Q: What does r2SCAN give for an O atom (bonded to 2 Ga and 2 Zn; 3.97 Å from the defect) at an O vacancy (charge +2; the missing O was bonded to 2 In and 2 Zn; nearest metals In at 2.0 Å, Zn at 2.2 Å, Zn at 2.3 Å, Ga at 3.4 Å and Ga at 3.8 Å) in amorphous InGaZnO4 of low density (5.24 g/cm³) (remark: not checked against measurements; a learned potential made the glass; includes a lasting rearrangement of the glass; without the cell's charged background, about 0.2 eV higher per unit of positive charge; with the core hole its sign may differ)?
A: The initial-state oxygen 1s core-electron binding energy minus its mean value in the film without defects is 0.89 eV and the initial-state O 1s core-level shift (CLS) from the same atom's binding energy in the pristine structure is 0.19 eV.